Computed values

Calculations on an O atom (bonded to 2 In and 2 Ga at 1.87 to 2.62 Å) in amorphous In-Ga mixed oxide with a molar In-to-Ga ratio of 2:1 (quenched structure 2, no defects) with r2SCAN with semicore states (remark: such values missed their lab check; a learned potential made the glass) yield a ¹⁷O quadrupolar coupling constant C_Q of -3.18 MHz.
With HSE06 (partly with r2SCAN force constants) + T-matrix and Boltzmann transport, we obtain for O on C's site in 3C-SiC (space group F-43m) (charge +1, 1 unpaired electron, no free-carrier scattering, 1e20 defects/cm³) (remark: the same calculation in r2SCAN missed its lab check on dopants that give free carriers; leaves out scattering by the defect's spin or reorientation) a mean phonon-defect scattering rate τ⁻¹ at 2 THz from the mass perturbation VM alone of 0.0013 ns⁻¹, a mean phonon-defect scattering rate τ⁻¹ at 3 THz from the mass perturbation VM alone of 0.0070 ns⁻¹, a mean phonon-defect scattering rate τ⁻¹ at 4 THz from the mass perturbation VM alone of 0.024 ns⁻¹, a mean phonon-defect scattering rate τ⁻¹ at 6 THz from the mass perturbation VM alone of 0.15 ns⁻¹, a mean phonon-defect scattering rate τ⁻¹ at 8 THz from the mass perturbation VM alone of 0.69 ns⁻¹ and a mean phonon-defect scattering rate τ⁻¹ at 12 THz from the mass perturbation VM alone of 0.90 ns⁻¹.
Calculations on the reaction CH3NHC* → CH2NHC* + H* on Ni(111) with optB88-vdW//rev-vdW-DF2 (remark: the same calculation in rev-vdW-DF2 missed its lab check) yield an activation energy (Ea) relative to the adsorbed reactant state of 1.34 eV.
Calculations on an In atom (bonded to 6 O at 2.12 to 2.27 Å) in melt-quenched amorphous InGaZnO4 (quench rate 3 K/ps) (quenched structure 3, no defects) with r²SCAN (remark: such values missed their lab check, which had only other elements; a learned potential made the glass) yield a ¹¹⁵In C_Q of 120 MHz and a quadrupole asymmetry parameter η of 0.84.
Calculations on Be on Sn's site in free-standing monolayer 1T-SnS2 with HSE06 (remark: such values missed their lab check) yield a (-2/0) charge transition level above the VBM of 2.27 eV, a (-2/0) charge transition level below the CBM of 0.25 eV and a vacuum-aligned ε(0/-2) of -5.17 eV.
Calculations on the gas-phase reaction Al(N(CH3)2)2Cl → Al(N(CH3)2)(CH3N)Cl + CH3 with RPBE//PBE0-D3(BJ) (remark: not checked against measurements) yield a ΔH_298K of reaction of 311.8 kJ/mol.
Calculations on the reaction MoO2Cl2 → MoO2Cl* + Cl* at a full inhibitor layer of benzenethiol (bound by PhSH → C6H5S* + ½ H2; 2.8 per nm²) on bare TiN(100) surface (in-plane cell area 1.78 nm², pressure of the gas 10 Pa) with transition-state theory on r2SCAN+rVV10 (remark: not checked against measurements; from a constrained structure, not a true saddle; the inhibitors move aside, over an unknown barrier; the product can fall back, so it assumes a further step that takes 1 s; with estimated vibrations) yield a log10 of the net rate per site in s⁻¹ at 250 °C, for this reaction in the absence of competing ones of 4.2, a log10 of the net rate per site in s⁻¹ at 400 °C, for this reaction in the absence of competing ones of 3.9 and a log10 of the net rate per site in s⁻¹ at 550 °C, for this reaction in the absence of competing ones of 1.0.
Calculations on cyclo[CCHCHCHCHCH]_ad + O_ad → cyclo[CCCHCHCHCH]_ad + OH_ad on the (211) surface of Ir with harmonic transition-state theory on RPBE//rev-vdW-DF2 yield a log10 of the forward rate constant in s⁻¹ at 200 °C, per site at unit coverages of -2.6, a log10 of the forward rate constant in s⁻¹ at 300 °C, per site at unit coverages of 0.1, a log10 of the forward rate constant in s⁻¹ at 400 °C, per site at unit coverages of 2.1 and a log₁₀(k_−1/s⁻¹), reverse step, per site with θ = 1 for each reacting adsorbate, T = 300 °C of 0.1.